Computed values

Crystal & Space group & Functional & Remark & Highest zone-center phonon [cm-1] \\
\hline
Cs2Se5 & C2/m & HSE & without LO-TO splitting & 285 \\
Mn2FeNi9 & P-3m1 & PET-OMat-S (machine-learned potential) & without LO-TO splitting & 290 \\
half-Heusler HfPtPb & - & AM05 & without LO-TO splitting & 155 \\
rhombohedral Ca$_2$PtNi$_3$ & R$\bar{3}$m & HISS & without LO-TO splitting & 239 \\
tetragonal RbCuSi$_2$ & P4$_2$/mmc & BEEF-vdW & without LO-TO splitting & 694 \\
trigonal NbSi$_5$CGe$_5$ & P3m1 & PET-OMat-S (machine-learned potential) & without LO-TO splitting & 716 \\
trigonal Ca$_3$PbSn$_2$O$_9$ & P$\bar{3}$m1 & MACE-MPA-0 (machine-learned potential) & without LO-TO splitting & 784 \\
Sr3CuTiO6 & C2/c & PET-OMat-S (machine-learned potential) & without LO-TO splitting & 622 \\